Simulation summary

Cd₂O₄S (space group #13) was studied in mBJ, where its effective mass of electrons equals 0.46 m₀.
Ge₅Si₄Sn (space group #82) (uniaxial strain ε = +1% along [001]) was studied in r²SCAN, where its calculated lowest direct band-gap energy E_dir equals 1.389 eV.
Within SevenNet-l3i5 (machine-learned potential), the platinum manganese antimonide PtMnSb (space group #119) (remark: not the ground state; doubtful) is found to have a ΔE_f of -0.40 eV atom⁻¹.
GeZrO4 (space group P-4m2) (on the lattice of HfZrO4) was studied in DFT-LDA (remark: doubtful: the gap is so narrow that the bands may be crossed or inverted), where its calculated E_gap equals 0.12 eV.